At the HSE06 level, VAlCa2O6 [P21/c] shows a calculated minimum direct energy gap of 3.03 eV and a calculated electronic band gap E_g with SOC included of 2.99 eV.